DFT results

The (010) surface of GaAlN2 [Pmc21] (16.3 Å film) was studied in PBEsol, where its ionization potential (IP) equals 5.9 eV. Within PBE+D3(BJ), a free-standing 2D crystal of BiSb₃Se₂Te₄ [Cm, no. 8] (3 layers) (remark: doubtful) is found to have an ionization potential (IP) of 4.7 eV.